| Compound | Space group | Case | Theory | Remark | Result |
|---|---|---|---|---|---|
| CoFe₁₄Si | Cmmm, #65 | neutral silicon on the iron site (Si_{Fe}) (site 3 of 6), periodic cell with 32 atoms | DFT-PBEsol | - | density of states within about 0.4 eV of the Fermi level 0.921 states/eV per atom; spin polarisation near the Fermi level 6.00 %; net spin moment of the cell 59.65 μB; largest spin moment on one atom 2.264 μB |
| Bi₂InSr | P4/mmm, #123 | - | DFT-HSE06 | - | density of states within about 0.4 eV of the Fermi level 0.417 states/eV per atom |
| GaCo₂Ir | F4̄3m, #216 | substitutional gold impurity at the cobalt site (Au_{Co}) (next to 4 Co and 4 Ir), sublattice concentration 1/16 | DFT-PBEsol | - | density of states within about 0.4 eV of the Fermi level 1.083 states/eV per atom; spin polarisation near the Fermi level -63.20 %; net spin moment of the cell 24.81 μB; largest spin moment on one atom 1.776 μB |
| Ni₅Pd₄Fe₂ | C2/m, #12 | - | DFT-HSE06 | doubtful: the cells may be in different spin or electronic states, so their differences needn't come from the stated change | density of states within about 0.4 eV of the Fermi level 0.362 states/eV per atom; spin polarisation near the Fermi level -38.37 % |
| Ag₆SrBa₂ | P3̄1m, #162 | neutral carbon interstitial (Cᵢ), periodic cell with 27 atoms | DFT-HSE06 | - | density of states within about 0.4 eV of the Fermi level 0.354 states/eV per atom |
| TiCoCuAl | F-43m | Hf substituting for Ti, 1 in 8 | DFT (LDA) | - | density of states within about 0.4 eV of the Fermi level 0.754 states/eV per atom |
| In₅PtZr | P4/mmm, #123 | substitutional silver impurity at the indium site (Ag_{In}) (11-fold site), sublattice concentration 1/20 | DFT-HSE06 | - | density of states within about 0.4 eV of the Fermi level 0.335 states/eV per atom |
| Ca2RhIr3Sn4 | C222 | As substituting for Sn (site 2 of 3), 1 in 12 | r2SCAN+SOC | - | density of states within about 0.4 eV of the Fermi level 0.469 states/eV per atom |
| D019 Co₃W | P6₃/mmc, #194 | - | BEEF-vdW | - | density of states within about 0.4 eV of the Fermi level 0.790 states/eV per atom; spin polarisation near the Fermi level -7.70 %; largest spin moment on one atom 0.377 μB |
| W₃TaSe₇Te | P3m1, #156 | substitutional molybdenum impurity at the tungsten site (Mo_{W}) (site 1 of 3), 16.7% Mo-doped | DFT (LDA) | doubtful: the cells may be in different spin or electronic states, so their differences needn't come from the stated change | density of states within about 0.4 eV of the Fermi level 0.266 states/eV per atom |
| In₄Pd₂Sc₃ | P3, #143 | substitutional lutetium impurity at the scandium site (Lu_{Sc}), sublattice concentration 1/9 | DFT-HSE06 | - | density of states within about 0.4 eV of the Fermi level 0.281 states/eV per atom |
| TiTa₂C₂Si | I4mm, #107 | neutral tantalum-site vacancy (V_{Ta}) (5-fold site), periodic cell with 30 atoms | r2SCAN+SOC | - | density of states within about 0.4 eV of the Fermi level 0.357 states/eV per atom |